BLYP predicts that a nanosheet of In1 S1 Sb1 Te2 (remark: doubtful) has an ionization energy of 5.85 eV.
LDA predicts that V(Si)× (site 5 of 6) in Nb1 Si8 Ta1 Ti2 (Cm) (24 atoms/cell) has a density of states within about 0.4 eV of the Fermi level of 0.305 states/eV per atom.
PBE predicts that Ir1 Ni1 Si2 (Pmc21) has a volume of 13.4 Å³ per atom.
revPBE predicts that a (001) slab of SiS2 (silicon disulfide) (Pa-3) (5.7 Å thick film) (remark: doubtful: the cells may differ in a second way, such as a distortion that only some of them made, so their differences needn't come from the stated change) has a surface energy of -0.74 J/m².
PBEsol gives a (001) slab of Ba2 Hf1 O4 (I4/mmm) (20.3 Å thick film) an ionization energy of 3.70 eV.
r2SCAN+SOC gives C8 Nb4 Ta3 V1 (Cm) a density of states within about 0.4 eV of the Fermi level of 0.697 states/eV per atom.
PBEsol predicts that the (11-20) surface of LiInO2 (R-3m) (4.8 Å film) has an electron affinity of 3.94 eV.
PBE predicts that SiO2 (silica) (Pna21) has a lattice constant a of 5.133 Å, a lattice constant b of 7.110 Å, a lattice constant c of 5.083 Å, a density of 2.151 g/cm³, a mean distance to the nearest neighbour of 1.626 Å and a shortest distance between two atoms of 1.626 Å. In the lab, SiO2 (amorphous, fused quartz glass) shows a density of 2.2 g/cm³ (293 K).